Computed values

PBEsol gives Ta3WMo4N4 (P4mm) (+1.5% biaxial strain in the (001) plane, other dimensions held) an average nearest-neighbor distance ⟨dNN⟩ of 2.170 angstrom, a minimum first-shell distance around W of 2.217 angstrom and a longest W bond length in the first coordination shell of 2.217 angstrom.
rev-vdW-DF2 gives a nanosheet of HgSiS3 an average nearest-neighbor distance ⟨dNN⟩ of 2.451 angstrom, a thickness excluding van der Waals radii of 6.376 angstrom, a cell length a of 3.493 angstrom and an average nearest-neighbor distance at the 3-coordinate Hg site of 2.541 angstrom.
PBE gives rhombohedral ordered Hf0.5Zr0.5C (R-3m, rhombohedral) (-3.6% uniaxial strain along [1-100], other dimensions held) an average nearest-neighbor distance ⟨dNN⟩ of 2.278 angstrom, a minimum first-shell distance around Zr of 2.295 angstrom and a longest Zr bond length in the first coordination shell of 2.337 angstrom.
PBEsol gives In2BAs3 (P3m1) (+1% uniaxial strain along [0001], other dimensions held) an average nearest-neighbor distance ⟨dNN⟩ of 2.364 angstrom, a minimum first-shell distance around In of 2.560 angstrom and a longest In bond length in the first coordination shell of 2.640 angstrom.
PBEsol gives a nanosheet of TaVSe2S2 (on the lattice of TaSnSe2S2) an average nearest-neighbor distance ⟨dNN⟩ of 2.447 angstrom, a thickness excluding van der Waals radii of 2.861 angstrom and an average nearest-neighbor distance at the 6-coordinate V site of 2.536 angstrom.
r2SCAN predicts that orthorhombic ordered W0.5Mo0.5 (Ama2, orthorhombic) (+1.6% biaxial strain in the (010) plane, other dimensions held) has an average nearest-neighbor distance ⟨dNN⟩ of 2.617 angstrom, a minimum first-shell distance around W of 2.538 angstrom and a longest W bond length in the first coordination shell of 3.147 angstrom.
r2SCAN predicts that tetragonal barium strontium niobium oxide (BaSr2Nb3O9) (P4/mmm, tetragonal) (+2.4% biaxial strain in the (110) plane, other dimensions held) has an average nearest-neighbor distance ⟨dNN⟩ of 2.220 angstrom, a minimum first-shell distance around Ba of 2.865 angstrom and a longest Ba bond length in the first coordination shell of 2.974 angstrom.
r2SCAN gives monoclinic Bi4AsO4I (C2/m, monoclinic) (+1.5% uniaxial strain along [001], other dimensions held) an average nearest-neighbor distance ⟨dNN⟩ of 2.421 angstrom, a minimum first-shell distance around Bi of 2.191 angstrom and a longest Bi bond length in the first coordination shell of 2.464 angstrom.
PBE predicts that trigonal SrGaGeH (P3m1, trigonal) (remark: doubtful) has an average nearest-neighbor distance ⟨dNN⟩ of 2.160 angstrom, a minimum first-shell distance around H of 1.804 angstrom and a longest H bond length in the first coordination shell of 1.804 angstrom.
PBEsol predicts that orthorhombic zirconium tantalum silicide (ZrTa3Si4) (Pmm2, orthorhombic) (remark: doubtful) has an average nearest-neighbor distance ⟨dNN⟩ of 2.642 angstrom, a unit-cell parameter b of 7.891 angstrom, a length of lattice vector c of 4.821 angstrom and an average nearest-neighbor distance at the 12-coordinate Ta site of 2.881 angstrom.
PBEsol gives trigonal Mn3Co6Ga2Sn intermetallic (P-3m1, trigonal) (-3.6% uniaxial strain along [0001], other dimensions held) an average nearest-neighbor distance ⟨dNN⟩ of 2.353 angstrom, a minimum first-shell distance around Mn of 2.320 angstrom and a longest Mn bond length in the first coordination shell of 2.864 angstrom.
PBEsol gives NiLiSe2S2 (P2/m) (on the lattice of NiCuSe2S2) an average nearest-neighbor distance ⟨dNN⟩ of 2.261 angstrom and an average nearest-neighbor distance at the 6-coordinate Li site of 2.513 angstrom.
PBE gives rhombohedral lutetium nickel iron oxide (LuNiFeO4) (R3m, rhombohedral) (+3.6% biaxial strain in the (0001) plane, other dimensions held) an average nearest-neighbor distance ⟨dNN⟩ of 2.022 angstrom, a minimum first-shell distance around Ni of 1.982 angstrom and a longest Ni bond length in the first coordination shell of 2.089 angstrom.
PBEsol predicts that trigonal magnesium cadmium zinc oxide (MgCd3Zn4O8) (P3m1, trigonal) (+2% biaxial strain in the (0001) plane, other dimensions held) has an average nearest-neighbor distance ⟨dNN⟩ of 2.027 angstrom, a minimum first-shell distance around Zn of 1.976 angstrom and a longest Zn bond length in the first coordination shell of 2.072 angstrom.
PBE gives orthorhombic Ni2CuSn intermetallic (Amm2, orthorhombic) (+1.12% shear strain between [010] and [001]) an average nearest-neighbor distance ⟨dNN⟩ of 2.575 angstrom, a minimum first-shell distance around Sn of 2.637 angstrom and a longest Sn bond length in the first coordination shell of 2.739 angstrom.
rev-vdW-DF2 gives tetragonal iron telluride (P4/nmm, tetragonal) (on the lattice of FeSe) an average nearest-neighbor distance ⟨dNN⟩ of 2.507 angstrom and an average nearest-neighbor distance at the 4-coordinate Te site of 2.507 angstrom.